Simulation summary

At the DFT (PBEsol) level, Cd1 Hg1 Se4 Zn2 [#82] shows a bulk modulus of 58 GPa.
At the hybrid DFT (HSE06) level, a Ge2 Mn2 Zr1(100) slab [#139] (5.6 Å slab) shows a work function of 4.43 eV.
According to DFT (PBEsol), the Nb_{W} defect in Lu1 O4 W1 [#13] (1/4 substitution) has a density of states within about 0.4 eV of the Fermi level of 0.416 states/eV per atom.
According to r2SCAN+D3(BJ), an Au2 Mg1 Sc2(100) slab [#127] (15.3 Å slab) has a work function of 3.49 eV.
According to r2SCAN+rVV10, Hf2 Se8 Sn1 V1 [#10] (remark: not the ground state; doubtful: the cells may differ in a second way, such as a distortion that only some of them made, so their differences needn't come from the stated change) has a calculated band gap of 0.00 eV.
According to r2SCAN+D3(BJ)+SOC, the Ca_{Y} defect in Al3 Cu2 Y1 [#191] (1/6 substitution) has a density of states within about 0.4 eV of the Fermi level of 0.245 states/eV per atom.
At the vdW-DF-cx level, a Hf6 Mn1 Zn5(001) slab [#71] (13.7 Å slab) shows a work function of 3.88 eV.
At the MS-PBEl level, a Ge1 Pt1 Rh1(110) slab [#216] (8.1 Å slab) (remark: doubtful: it includes the strain energy of another functional's geometry) shows a surface energy of 1.70 J/m2.